DFT results

formula; space group; method; Re(ε) at 633 nm; imaginary part of the dielectric function at 633 nm
Cu4Hf3Si4; Immm; r2SCAN meta-GGA; 4.9; 20
In8PdY2; P4/mmm; r2SCAN meta-GGA; -10; 28
Ru6AlSi5; Immm; r2SCAN meta-GGA; 8.7; 9.2
GaZnAu; F-43m; r2SCAN meta-GGA; -19; 8.2
In5LaCa4; P4/mmm; r2SCAN meta-GGA; -9.0; 16
LuCu4Al8; I4/mmm; r2SCAN meta-GGA; -5.6; 34
SnIrV6; Pm-3; r2SCAN meta-GGA; -2.1; 34
GaMg14Si; Amm2; r2SCAN meta-GGA; -32; 16